Simulation summary

crystal  case  functional  effective coordination number of Hf  mean bond length of Hf [Å]  effective coordination number of O  mean bond length of O [Å]
orthorhombic Pbcn HfO$_2$  epitaxially strained to the (111) plane of the polar phase at +3% biaxial strain, in its own lowest-energy orientation  r2SCAN+rVV10  5.8  2.086  2.9  2.086